Simulation summary

Q: What does harmonic transition-state theory on rev-vdW-DF2 give for SiH$_2$N(CH$_3$)$_2$* dissociation into N(CH$_3$)$_2$* and SiH$_2$* on the Co/Si-terminated CoSi$_2$(110) surface (remark: this method missed its lab check on barriers; the saddle has no imaginary mode on a rigid slab; the barrier may be too low, as DFT didn't follow the whole path)?
A: The log10 k$_{fwd}$ (s⁻¹) at 200 °C is 6.3, the log10 k$_{fwd}$ (s⁻¹) at 300 °C is 7.6, the log10 k$_{fwd}$ (s⁻¹) at 400 °C is 8.5 and the log₁₀(k_−1/s⁻¹), reverse step, per site with θ = 1 for each reacting adsorbate, T = 300 °C is 4.8.

Q: What does collision-limit rate theory on PBE0-D3(BJ)//ωB97X-D3(BJ) give for the gas-phase formation of Hf(NH$_2$)$_4$ and HI from Hf(NH$_2$)$_3$I and NH$_3$ by protonolysis (remark: the same calculation in ωB97M-V missed its lab check on rates; no saddle was found, and the real rate may be far lower)?
A: The log10 of an upper limit on the rate constant (cm³ molecule⁻¹ s⁻¹) at 100 °C in the high-pressure limit is -23.8, the log10 of an upper limit on the rate constant (cm³ molecule⁻¹ s⁻¹) at 200 °C in the high-pressure limit is -20.6, the log10 of an upper limit on the rate constant (cm³ molecule⁻¹ s⁻¹) at 300 °C in the high-pressure limit is -18.5 and the log10 of an upper limit on the rate constant (cm³ molecule⁻¹ s⁻¹) at 400 °C in the high-pressure limit is -17.0.

Task: estimate the PBE0-D3(BJ)//ωB97X-D3(BJ) result for the product complex (PC) for the ligand exchange WOF$_4$(g) + TiCl$_4$(g) → WOClF$_3$(g) + TiCl$_3$F(g) (singlet state) (remark: not checked against measurements).
Answer: H$_{rel}$ (298 K, separated reactants as zero) -29.6 kJ mol⁻¹

Q: What does DD-PBE0 on HSE06 geometries give for a Li–Al defect pair (LiGa–AlGa) in wurtzite GaN (space group P6$_3$mc, hexagonal) (charge -1, spin 1/2, about C1 symmetry, nucleus: Ga with 4 N at 1.93 to 1.97 Å, 1.94 Å from the atom with the most spin)?
A: The nuclear quadrupole coupling constant (NQCC) of gallium-69 is 15.5 MHz and the integrated spin magnetization in the atom's Voronoi volume is -0.005 electrons.

Task: estimate the RPBE on r2SCAN geometries result for Ta on Hf's site in HfC (space group Fm-3m) (remark: not checked against measurements).
Answer: heat of solution of tantalum (references: bulk Ta and bulk Hf) 0.28 eV

Q: What does harmonic transition-state theory on RPBE//rev-vdW-DF2 give for the reaction Ti(N(CH3)2)3(Cp)* → Ti(CH3NCH2)(N(CH3)2)2(Cp)* + H* on Si-terminated C49-TiSi2(021) (axes a < c < b)?
A: The log₁₀(k_−1/s⁻¹), reverse step, per site with θ = 1 for each reacting adsorbate, T = 300 °C is 13.1 and the log10 of the reactive sticking coefficient at 300 °C is -13.5.

Task: estimate the RPBE result for a single Al atom adsorbed at a close-packed step of Pt(100) (remark: the same calculation in r2SCAN+rVV10 missed its lab check on metal adatoms).
Answer: energy change on adsorbing a free atom at the step's foot (negative if bound) -5.469 eV

Q: What does r2SCAN+rVV10 give for the reaction Sc-O + HF → Sc-F + H-O of one molecule with one Sc-O bond in a-Sc$_2$O$_3$ (at one 2.06 Å bond picked for a low transition state, with the attacked Sc bonded to 6 O, and the leaving O to 4 Sc at angles of 98°, 103° and 145° to the bond, in the product) (remark: a learned potential made the glass; other bonds change too; the molecule falls apart with no barrier; the attacked bond doesn't fully break)?
A: The d(Sc–O) between the attacked and leaving atoms is 2.16 angstrom, the interatomic distance from the attacked Sc center to the F of the reacting molecule is 2.54 angstrom, the distance between the attacking molecule's fluorine and the transferring hydrogen is 3.16 angstrom and the O(leaving)–H(transferred) distance is 0.98 angstrom.

Task: estimate the r2SCAN+rVV10//rev-vdW-DF2 result for CH$_3$C(C)O* on Si-terminated RhSi(011) (MnP prototype, b < a < c) at a preadsorbed Si coverage of 15.2 nm⁻² (simulation cell of 1.58 nm² in the surface plane) (remark: the same calculation in rev-vdW-DF2 missed its lab check on clean surfaces; the surface itself rearranges).
Answer: ΔE$_f$ (vs. CH$_4$(g), H$_2$O(g), H$_2$(g)) 3.19 eV and change in adsorption energy relative to the clean surface (positive = weaker binding) -0.24 eV

Q: What does DD-PBE0 on HSE06 geometries give for a Zr–S defect pair (ZrAl–SN) in wurtzite AlN (charge 0, spin 1, about C3v symmetry, nucleus: N with 3 Al at 1.83 to 1.87 Å and 1 Zr at 2.12 Å, 2.12 Å from the atom with the most spin, mean of 3 alike)?
A: The isotropic part of the nitrogen-14 hyperfine tensor is -1.13 MHz, the ¹⁴N anisotropic hyperfine constant b (A∥ = a + 2b) is 1.21 MHz, the C$_Q$(¹⁴N) is -0.97 MHz and the integrated spin magnetization in the atom's Voronoi volume is 0.066 electrons.

Task: estimate the r2SCAN ΔSCF on r2SCAN+rVV10 geometries result for an Ir atom (in C10H14IrO4; bonded to 3 O, and to 3 O of the surface) of the adsorbed product of the step O-H* + Ir(acac)3 → O-Ir(acac)2* + Hacac on hydroxylated α-Al2O3(0001), with 15.3 bridging OH per nm² (coverage 0.73 per nm²) (remark: not checked against measurements; the product may have lower forms; less sure for a transition metal in a compound).
Answer: core-level Ir 4f7/2 binding-energy shift (relative to Ir bonded to 6 O in gaseous Ir(acac)3) -1.08 eV and initial-state part of the Ir 4f7/2 shift (relative to Ir bonded to 6 O in gaseous Ir(acac)3) -0.52 eV

Task: estimate the PBEsol on HSE06 geometries result for a Mo atom occupying a Ga lattice site (MoGa) in beta-Ga$_2$O$_3$ (space group C2/m, monoclinic) (charge +2, spin 1/2, on the Ga site with 6 O at a mean 2.00 Å, about Cs symmetry, nucleus: Ga with 4 O at 1.81 to 1.89 Å, 3.37 Å from the atom with the most spin, mean of 2 alike).
Answer: nuclear quadrupole coupling constant (NQCC) of gallium-69 25.4 MHz and integrated spin magnetization in the atom's Voronoi volume 0.009 electrons